DFT results

r2SCAN + spin-orbit coupling gives Ga₂SiF₆ in Fm3̄m, #225 a valence-band spin-splitting energy of 0.00 meV, a VB spin-splitting coefficient α of 0.00 eV Å, a conduction band spin-splitting energy of 0.00 meV and a CB spin-splitting coefficient α of 0.00 eV Å.